Simulation summary

r2SCAN gives La2MnPd3Sn4 (space group P-4m2, #115) a stiffness matrix element C11 of 135 GPa, a stiffness matrix element C12 of 53.3 GPa, a stiffness matrix element C13 of 81.7 GPa, a stiffness matrix element C33 of 120 GPa and a stiffness matrix element C66 of 31.1 GPa. r2SCAN gives K6PtF12 (space group R-3, #148) a theoretical band gap in the semiconducting spin channel of 3.45 eV. r²SCAN+rVV10 predicts that Ag2CuRhCl6 (space group P1, #1) has a DOS effective mass m_d* of the conduction band of 1.9 m0, an effective density of states in the conduction band at 300 K of 6.8e+19 per cm³, a spacing of the two lowest CBs of 0.40 eV, a hole effective mass of 4.7 m0, a hole density-of-states effective mass of 7.8 m0 and an effective density of states for holes at T = 300 K of 5.4e+20 per cm³. r²SCAN+rVV10 predicts that C11H10N4O (space group Aea2) has a nearest-neighbour bond length d(H–N) of 1.03 Å, a nearest-neighbour bond length d(C–H) of 1.08 Å, a nearest-neighbour bond length d(C–O) of 1.23 Å and a nearest-neighbour bond length d(C–N) of 1.34 Å. r2SCAN predicts that TaMoMn4 (space group F-43m, #216) has a distance between nearest manganese atoms of 2.46 Å, a nearest-neighbour bond length d(Mo–Mn) of 2.89 Å and a nearest-neighbour bond length d(Ta–Mn) of 2.89 Å. HSE06 predicts that RbPu2Cl7 (space group Cmmm, #65) has a theoretical direct gap E_g^dir of 3.47 eV. r2SCAN predicts that Ti4N5 (space group I4/m, #87) has a stiffness matrix element C11 of 434 GPa, a stiffness matrix element C12 of 62.5 GPa, a stiffness matrix element C13 of 166 GPa, a stiffness matrix element C33 of 517 GPa, a stiffness matrix element C44 of 170 GPa and a stiffness matrix element C66 of 178 GPa. r2SCAN gives Li2CoAgH6 (space group P-3m1, #164) a formation energy relative to the convex hull of 60 meV per atom, an E_coh per atom of 2.68 eV/atom and a ρ of 3.33 g/cm^3. r²SCAN+U+rVV10 gives K2LiCrCl6 (space group P-3m1, #164) a per-atom electron population of the occupied K(3p) states of 6.0, a potassium 3p band centre (filled states only, valence band top at zero) of -11.67 eV, a per-atom electron population of the occupied Cr(3d) states of 4.5, a chromium 3d band centre (filled states only, valence band top at zero) of -1.85 eV, a per-atom electron population of the occupied Cl(3p) states of 5.6 and a chlorine 3p band centre (filled states only, valence band top at zero) of -1.60 eV. r2SCAN predicts that Rh4Cu2B3 (space group Amm2, #38) has an Im ε_inter at ħω = 3 eV of 13 and an Im ε_inter at ħω = 5 eV of 9.1. r²SCAN+rVV10 gives In4Sb3Se (space group I-42m, #121) an unscreened Drude plasma frequency ħω_p of 2.89 eV, a lowest unscreened intraband plasma energy over electric-field directions of 2.34 eV, a lowest volume plasmon energy E_p of 1.10 eV, an optical transparency window width ΔE above the plasmon of 0.00 eV, a solar-weighted absorptance of an optically thick sample of 65 % and a visible light transmittance of a 10 nm film of 41 %. r2SCAN predicts that VMn4Zn10 (space group C2/m, #12) has a distance between nearest zinc atoms of 2.43 Å, a nearest-neighbour bond length d(V–Mn) of 2.69 Å and a distance between nearest manganese atoms of 2.73 Å. r2SCAN gives V14WAl (space group Cmmm) a magnetic moment of 0.00 μB per atom. r²SCAN+rVV10 predicts that Pr3TiSb5 (space group P63/mcm) has a shear modulus μ of 36.6 GPa, a Young's modulus of 93.2 GPa, a ν of 0.27, a ρ of 7.38 g/cm^3, a hydrostatic bulk modulus of 68.7 GPa and a universal anisotropy index A^U of 0.08. r²SCAN+rVV10 gives Ba2SnAsP (space group P2_1/m, #11) a V/N of 32.4 Å³ per atom. r²SCAN+rVV10 predicts that PtAuBi2 (space group P-3m1, #164) has a shear modulus μ of 21.8 GPa, a Young's modulus of 60.9 GPa, a ν of 0.40, a ρ of 14 g/cm^3, a hydrostatic bulk modulus of 99.5 GPa and a universal anisotropy index A^U of 0.80.